First-principles data

Q: What does PBEsol on r2SCAN geometries give for vacancy-assisted Ge migration in RuTi [Pm-3m, No. 221] (substituting for Ru, as a complex with a vacant Ru site) (remark: not checked against measurements; an upper bound; activation energies built on it missed their lab check)?
A: The E$_m$ (3D) is 4.23 eV and the energy of the highest solute–vacancy exchange transition state above the lowest-energy solute–vacancy pair is 3.15 eV.

Q: What does DFT-r2SCAN give for an O atom (bonded to 4 Zn; 2.93 Å from the defect) at interstitial H (charge -1; as H on metal; nearest metals Zn at 1.7 Å, Zn at 1.8 Å, Zn at 2.7 Å, Zn at 3.0 Å and Zn at 3.3 Å) in amorphous Ga-Zn-O with Ga:Zn = 1:2 (remark: such values missed their lab check; a learned potential made the glass; usually not the lowest form at this charge; includes a lasting rearrangement of the glass)?
A: The C_Q(¹⁷O) is 1.87 MHz and the EFG asymmetry parameter η is 0.47.

Q: What does HISS give for an unbroken Ge-Si bond near the SiO$_2$-on-Ge(001) interface (distance to interface 2 = 0.2 Å, in a-SiO$_2$, nearest neighbors 2 × Ge, 1 × O, 1 × Si) (remark: one site in one model; a metastable level in HSE06; includes a wider rearrangement of the stack; the defect moves or rebonds away from this site; not converged with the cell's size; the same calculation in HSE06 missed its lab check)?
A: The energy of the +2/+1 charge transition level above the valence-band maximum of germanium is 0.01 eV.

Task: estimate the PBEsol on HSE06 geometries result for F on O's site next to Hf on Si's site in α-quartz SiO2 [P3221] (charge 0, spin 1/2, about C1 symmetry, nucleus: Hf with 3 O at 1.91 to 1.92 Å and 1 F at 1.99 Å, part of the defect, 2.94 Å from the atom with the most spin) (remark: this charge is never the stable one).
Answer: integrated spin magnetization in the atom's Voronoi volume 0.149 electrons

Task: estimate the rev-vdW-DF2 result for a 5-atom Mo cluster on bare hexagonal La2O3(0001) (unreacted with the surface) (remark: the same calculation in r2SCAN+rVV10 missed its lab check).
Answer: flat-lying to heaped or upright conversion energy -0.45 eV

Task: estimate the binary-encounter-Bethe (BEB) theory on Hartree-Fock orbitals with an ωB97M-V threshold result for gaseous As(NH2)2 (name: diamidoarsenic) (remark: this method missed its lab check).
Answer: peak total electron-impact ionisation cross-section 9.10 Å²

Task: estimate the rev-vdW-DF2 result for the band of the symmetric C-H stretch of CH3 bonded to N (3 modes per cell) at the reacting site after the step Ta(NMe2)5 → Ta(NMe2)4* + NMe2* on clean (0001) surface of ruthenium (supercell cross-section 1.0 nm²) (remark: the product may have lower forms).
Answer: bond length averaged over the stretching bonds 1.112 angstrom

Task: estimate the PBEsol on r2SCAN geometries result for solute Fe atoms in IrO$_2$ [P4$_2$/mnm, No. 136] (chemical potentials bounded by the elemental phases or spontaneous vacancy formation, competing compounds not considered) (remark: the same calculation in r2SCAN missed its lab check; this route is in doubt).
Answer: equilibrium E$_a$ for Ir-vacancy-assisted diffusion from the ground-state site, Ir-rich 6.96 eV and Q (V_Ir mechanism, equilibrium, O-rich, from the most stable site) 4.31 eV

Task: estimate the DFT-HSE06 result for B substituting for C adjacent to a C vacancy defect in 3C-SiC (3C polytype, charge 0, spin 1/2, about Cs symmetry, nucleus: C with 4 Si at 1.86 to 1.89 Å, 3.72 Å from the atom with the most spin, mean of 2 alike).
Answer: isotropic HFCC for ¹³C 15.4 MHz, b(¹³C) (where A∥ = a + 2b) 2.79 MHz, integrated spin magnetization in the atom's Voronoi volume 0.028 electrons, site-projected net spin of s character (PAW sphere) 0.003 electrons and spin-up minus spin-down p occupation in the atom's PAW sphere 0.013 electrons

Task: estimate the r2SCAN on HSE06 geometries result for Ti substituting for Hf adjacent to N at an interstitial site in monoclinic HfO$_2$ (charge 0, spin 1/2, about C1 symmetry, nucleus: N with 1 O at 1.32 Å, 1 Ti at 2.04 Å and 2 Hf at 2.24 to 2.45 Å, part of the defect and with the most spin) (remark: this charge is never the stable one; in a test radical the isotropic part was over 25% off the all-electron value).
Answer: ¹⁴N Fermi contact hyperfine constant 31.4 MHz and dipolar hyperfine coupling T of ¹⁴N (A∥ = A$_{iso}$ + 2T) 28.7 MHz

Task: estimate the DFT-r2SCAN result for interstitial O adjacent to interstitial O in cubic Y$_2$O$_3$ (charge -2, C1 symmetry, atom: the defect's O nearest to Y, with 4 Y and 6 O as neighbours).
Answer: largest eigenvalue of the on-site force-constant matrix (all other atoms held fixed) 16.5 eV/Å², second-largest eigenvalue of the single-atom Hessian (all other atoms frozen) 15.0 eV/Å² and minimum principal value of the onsite force-constant tensor Φ$_{ii}$ (all other atoms clamped) 11.9 eV/Å²

Q: What does DFT-r2SCAN give for an O atom (bonded to 1 Ga and 2 Zn; 2.95 Å from the defect) at interstitial H (charge -1; as H on metal; nearest metals Ga at 1.6 Å, Ga at 2.0 Å, Ga at 2.9 Å, In at 3.0 Å and Zn at 3.3 Å) in amorphous In-Ga-Zn-O (In:Ga:Zn = 1:3:6) (remark: such values missed their lab check; a learned potential made the glass; usually not the lowest form at this charge)?
A: The C_Q(¹⁷O) is 3.82 MHz and the EFG asymmetry parameter η is 0.42.

Q: What does rev-vdW-DF2 give for the band of the bend of CH bonded to two C and Ru (mixed with the C-C stretch of CH bonded to two C and Ru; the 2nd highest in wavenumber of 4 such; 2 modes per cell) at the reacting site after the step N-H* + RuCp2 → N-Ru(C5H5)* + CpH on β-Si3N4(0001) with 6.0 NH2 and 6.0 NH per nm² (1.5 nm² cell) (remark: such values missed their lab check in r2SCAN+rVV10; the product may have lower forms)?
A: The intensity-weighted average harmonic wavenumber is 1032 cm⁻¹.

Task: estimate the DFT-r2SCAN result for a Ga atom (bonded to 4 O; 3.49 Å from the defect) at an O vacancy holding one H (charge -1; as H on metal; the missing O was bonded to 2 Ga and 2 Zn; nearest metals Ga at 1.8 Å, Zn at 2.1 Å, Zn at 2.1 Å, Ga at 2.4 Å and Ga at 3.3 Å) in amorphous Ga-Zn-O with Ga:Zn = 2:1 (remark: not checked against measurements; a learned potential made the glass; metals trap two of the electrons; includes a lasting rearrangement of the glass; without the cell's charged background, about 0.2 eV higher per unit of positive charge; with the core hole its sign may differ).
Answer: Ga 1s XPS binding energy shift (initial-state approximation) referenced to the mean of all Ga sites in the defect-free film -0.11 eV and defect-induced initial-state shift in the Ga 1s binding energy of the same atom -0.15 eV

Q: What does r2SCAN on HSE06 geometries give for Mg substituting for Al adjacent to a N vacancy defect in wurtzite AlN [P6$_3$mc, No. 186] (charge -1, spin 1/2, about Cs symmetry, nucleus: N with 3 Al at 1.85 Å and 1 Mg at 2.07 Å, 4.87 Å from the atom with the most spin) (remark: in a test radical the isotropic part was over 25% off the all-electron value)?
A: The ¹⁴N Fermi contact hyperfine constant is 3.64 MHz and the dipolar hyperfine coupling T of ¹⁴N (A∥ = A$_{iso}$ + 2T) is 0.31 MHz.

Q: What does G0W0@ωB97X-D3(BJ)//ωB97X-D3(BJ) give for gaseous Ga(NH2)(NHtBu)2 (name: amidobis(tert-butylamido)gallium)?
A: The binding energy of occupied level 1, counted from the highest, with levels of like energy grouped is 8.2 eV.

Q: What does B3LYP-D4/C-PCM give for IM2 in H$_3$PO$_4$-assisted H2O cleavage of the Ge–Si bond of the SiGe model cluster GeH(SiH$_3$)(OH)–SiH$_3$ in water (3 further explicit waters, etchant at 1 mol/L, direct path with no adduct; at this point: with the bond broken and a new group on the center)?
A: The germanium–silicon separation along the bond to the leaving group is 4.154 angstrom.

Task: estimate the PW6B95-D3(BJ)//ωB97X-D3(BJ) result for the gas-phase protolysis Ta(CH3)3Cl2 + HCOOH → Ta(HCOO)(CH3)2Cl2 + CH4 (remark: the same calculation in ωB97M-V missed its lab check on transition metals' reaction enthalpies).
Answer: ΔH of reaction at 298 K -146.0 kJ mol⁻¹

Q: What does r2SCAN ΔSCF on r2SCAN+rVV10 geometries give for a C atom (in C4H10AlO; bonded to 3 H and Al) of the adsorbed product of the step AlMe2(OiPr) → AlMe(OiPr)* + Me* on bare TiN(100) surface (coverage = 0.86/nm2) (remark: not checked against measurements; the program warned about the relaxation's electronic state; the product may have lower forms; the hole is probably overscreened in this small cell)?
A: The C 1s core-level shift vs. C bonded to 3 H and Al in gaseous AlMe2(OiPr) (adsorbate-free surface work function added) is -2.06 eV and the final-state (screening) part of the C 1s shift (relative to C bonded to 3 H and Al in gaseous AlMe2(OiPr), after adding the adsorbate-free surface's work function) is -2.13 eV.

Task: estimate the r2SCAN+rVV10 result for the reaction Et* + H* → C2H6 (ligand's removal by adsorbed hydrogen; following C2H6 → Et* + H*) on adsorbate-free Ta(110) (periodic surface cell, 1.23 nm²).
Answer: zero-point energy correction to the activation energy -0.08 eV and zero-point correction to ΔE$_{rxn}$, to the separated products 0.15 eV

Task: estimate the DFT-r2SCAN result for AlSb (F-43m) with C on 6.25% of the Sb sites (1.1×10²¹ cm⁻³) (periodic array of neutral dopants, at the undoped r2SCAN+rVV10 lattice) (remark: not checked against measurements).
Answer: change in Fermi level penetration into the valence band caused by the spin–orbit interaction (undoped host, rigid-band model, matched hole concentration) 0.159 eV

Q: What does DFT-PBEsol give for an α-PbO$_2$-type TiO$_2$ supercell (16 formula units) containing 1 La_Ti and 1 Cl_O substitutional defects (most stable of the configurations tested, unstressed) (remark: the same calculation in r2SCAN+rVV10 missed its lab check; the rutile cell can't hold a distortion that may lower it; the α-PbO2-type cell is partly reconstructed; these methods wrongly put other TiO2 phases below rutile; the α-PbO2-type cell's phonons weren't tested)?
A: The energy relative to rutile is -30.7 meV per formula unit.

Task: estimate the r2SCAN-D4/SMD//B3LYP-D4 with no outer waters result for the aqueous conversion of [Hg(NO3)(OH)(H2O)2] (distorted seesaw, singlet, ligand bound by 1 O) to [Hg(NO3)(OH)(H2O)] (T-shaped, singlet, ligand bound by 1 O) (balanced by liquid water; ligand, in any protonation state: nitrate) (remark: not checked against measurements).
Answer: standard free energy change ΔG° at 25 °C -4.0 kJ mol⁻¹

Task: estimate the DD-PBE0 on HSE06 geometries result for Ag on Ga's site in zinc-blende GaAs [F-43m] (charge -1, spin 1/2, about C1 symmetry, nucleus: As with 4 Ga at 2.46 to 2.47 Å, 3.96 Å from the atom with the most spin) (remark: sensitive to the k-mesh).
Answer: integrated spin magnetization in the atom's Voronoi volume 0.041 electrons